Simulation summary

formula & system & functional & remark & result \\
\hline
am-Ga2O3 & O atom (bonded to 3 Ga; 3.82 Å from the defect) at an O vacancy holding one H (charge -1; as H on metal; the missing O was bonded to 4 Ga; nearest metals Ga at 1.2 Å, Ga at 1.5 Å, Ga at 3.2 Å, Ga at 3.4 Å and Ga at 3.4 Å) & HSE06 on r2SCAN geometries & such values missed their lab check; a learned potential made the glass; metals trap two of the electrons, and in HSE06 such forms are almost never as stable as charge +1 & quadrupole coupling C_Q of ¹⁷O 5.91 MHz \\
fluorosilicate glass (SiOF) with 7 atomic percent fluorine (model composition Si36F8O68) & reaction Si-O + HCl → Si-Cl + H-O of one molecule with one Si-O bond, for cleavage of one 1.63 Å bond selected for a low transition-state energy, where the attacked Si has 4 O neighbors and the departing O has 2 Si neighbors, with an Si–O–Si angle of 132° & r2SCAN on r2SCAN+rVV10 geometries & not checked against measurements; the glass is a bond-switching model & energy of the molecule beside the bond before it reacts (relative to the free gas and the empty glass) -0.23 eV \\
gaseous Ta(NtBu)H & name: (tert-butylimido)hydridotantalum & ωB97M-V//ωB97X-D3(BJ) & not checked against measurements; a ground state's spin is unsure; spin-contaminated; lacks the spin-orbit correction & vertical ionization energy 6.67 eV; adiabatic ionization energy 6.57 eV; vertical electron affinity 0.83 eV; adiabatic electron affinity 0.98 eV \\
thermal ALD Rh on Rh(211), pulse sequence [RhCl(CO)2]2 → O3 & doses: 10 Pa for 2 s then 100 Pa for 10 s, with 5 s purges & a mean-field microkinetic model on rev-vdW-DF2 (worse than guessing on published processes) & this model missed its lab check; every site acts as a step edge in the model; the model has no sink for the precursor's carbon, so any that stays limits growth; saturation is unsure, as dense layers rebuild the surface; by-products leave only because the model's crowding weakens their binding; self-limited growth; growth that counts as self-limited may still rise with the dose; growth may be false, as it's under a layer whose volatility is assumed & net Rh growth per cycle (200 °C) 5.6 atoms/nm² \\